Computed values

A-site-ordered perovskite CaPd3V4O12 by PBEsol+DMFT at 600 K, paramagnetic → mass enhancement m*/m from DFT+DMFT 1.8, DMFT-calculated electronic heat capacity coefficient per f.u. 57.0 mJ/(mol K²), highest DMFT-calculated instantaneous local moment along the quantization axis 1.54 μB, largest dynamically screened local magnetic moment along a single axis in the paramagnetic phase (DMFT) 0.5 μB, DMFT spectral gap in the paramagnetic state 0.0 eV
KAu3Po2 [P-3m1] by r²SCAN+rVV10 → volume 32.2 Å3/atom